Simulation summary

Compound & Case & Theory & Remark & FS segregation energy with the solute in its most stable site on either fracture surface, substitutional site in bulk Ru as zero (negative = bound) [eV] \\
\hline
Mo solute at the (21$\bar{3}$1) twin boundary in hexagonal close-packed Ru & areal solute density 1/0.93 nm⁻² & r2SCAN meta-GGA & not checked against measurements; the host has moments that may be an artifact & -0.33 \\